Calculated properties

Experimentally, WS2 (P63/mmc) has a bulk modulus of 61 GPa.
Task: estimate the optB88-vdW result for WS2 (space group P63/mmc, #194).
Answer: K_0 60 GPa

Q: What does PET-OMat-S (machine-learned potential) give for Mn2CuCoSn2 (space group P-6m2)?
A: The K_0 is 95 GPa.

Task: estimate the GGA-PBE result for ordered MgTe0.5Se0.5 (space group P4/mmm, #123) ((1,1) superlattice).
Answer: K_0 53 GPa

Q: What does PET-OMat-S (machine-learned potential) give for Fe2CoNiB4 (space group Pmm2, #25) ((1,1) superlattice)?
A: The K_0 is 270 GPa.

Task: estimate the PET-OMat-S (machine-learned potential) result for ordered PbHf0.5Ti0.5N2 (space group Cm, #8) ((1,1) superlattice).
Answer: K_0 76 GPa

Task: estimate the SevenNet-0 (machine-learned potential) result for Cu4CoNiSn2 (space group Amm2, #38) ((1,1) superlattice).
Answer: K_0 131 GPa

Q: What does SevenNet-0 (machine-learned potential) give for CoAgCu2 (space group I4/mmm) (remark: not the ground state; doubtful: it relaxed to a cell whose proportions differ from the given one's by over 8%)?
A: The K_0 is 127 GPa.

Task: estimate the MACE-MPA-0 (machine-learned potential) result for ordered Mo0.5W0.5SiC2 (space group P3m1, #156) ((1,1) superlattice).
Answer: K_0 176 GPa

Q: What does SevenNet-0 (machine-learned potential) give for PdCo2Pt (space group C2/m, #12)?
A: The K_0 is 184 GPa.

Experimentally, GaP (F-43m) has a bulk modulus of 88.7 GPa (zincblende).
Q: What does GGA-PBE give for zinc-blende GaP?
A: The K_0 is 77 GPa.

Q: What does Stillinger-Weber (force field) give for CdHg2Zn3S6 (space group Cm)?
A: The K_0 is 84 GPa.

Q: What does SevenNet-l3i5 (machine-learned potential) give for TaWMo2As2P2 (space group Pmm2, #25) ((2,2) superlattice)?
A: The K_0 is 168 GPa.

Q: What does PET-OMAD-S (machine-learned potential) give for Nb6GaSb (space group P-4m2, #115) ((2,2) superlattice)?
A: The K_0 is 157 GPa.

Task: estimate the PET-OMAD-S (machine-learned potential) result for Y2PtAuZn2 (space group P4mm, #99) ((1,1) superlattice).
Answer: K_0 96 GPa

Task: estimate the MACE-MPA-0 (machine-learned potential) result for CrMoNi6 (space group P21/m, #11) ((2,2) superlattice) (remark: not the ground state).
Answer: K_0 214 GPa

Q: What does GGA-PBEsol give for ordered AlP0.5As0.5 (space group R3m, #160)?
A: The K_0 is 79 GPa.

Task: estimate the rigid-ion Morse (force field) result for ordered Ba0.5Sr0.5Zr0.5Ti0.5O3 (space group Pmm2, #25) ((2,2) superlattice) (remark: doubtful).
Answer: K_0 173 GPa

Measurements on Si (Fd-3m) find a bulk modulus of 99 GPa (experimental reference value).
Q: What does Tersoff (force field) give for diamond cubic Si (space group Fd-3m)?
A: The K_0 is 98 GPa.

Q: What does GGA-PBEsol give for ordered NaAgTe0.5Se0.5 (space group P4/nmm, #129) ((2,2) superlattice)?
A: The K_0 is 36 GPa.

Q: What does MACE-MPA-0 (machine-learned potential) give for HfZr2MoN4 (space group Cm, #8)?
A: The K_0 is 264 GPa.

Task: estimate the PET-MAD-S 1.6 (machine-learned potential) result for HfTiN (space group Pmn21, #31).
Answer: K_0 184 GPa

Task: estimate the GGA-PBE result for Ba2AgAuBi2 (space group P-6m2) (1 + 1 superlattice).
Answer: K_0 37 GPa

Task: estimate the PET-OMAD-S (machine-learned potential) result for ordered Hf2.5Ti2.5Nb (space group Pm, #6) ((1,1) superlattice) (remark: doubtful: it relaxed to a cell whose proportions differ from the given one's by over 8%).
Answer: K_0 104 GPa

Task: estimate the PET-MAD-S 1.6 (machine-learned potential) result for Y2ScInN4 (space group R-3m) (1 + 1 superlattice).
Answer: K_0 169 GPa